compound; system; theory; remark; gallium 2p initial-state core-level shift (CLS) in binding energy with respect to the pristine crystal, for the one atom with the lower value among 2 inequivalent types 3.0 Å from the center of the defect [eV]; initial-state Ga 2p core-level binding energy shift relative to the pristine crystal, averaged over 2 atoms at 3.0 Å from the defect center (higher value of 2 inequivalent site types at that distance) [eV]; initial-state Ga 2p core-level binding-energy shift relative to the perfect crystal, averaged over 2 atoms 3.2 Å from the defect center [eV]; initial-state Ga 2p core-level binding-energy shift relative to the perfect crystal, averaged over 2 atoms 3.7 Å from the defect center [eV]; defect-induced change in the 2p binding energy of one gallium atom 3.9 Å from the center of the defect (initial-state model, relative to the perfect crystal) [eV]
beta-Ga2O3; O_i–Si_Ga, +1 charge state, on the gallium site coordinated by 4 O at 1.84 to 1.87 Å and the oxygen site coordinated by 3 Ga at 1.84 to 1.94 Å; DFT-r2SCAN; such values missed their lab check, which had only other elements; 0.47; 0.60; 0.32; 0.27; 0.51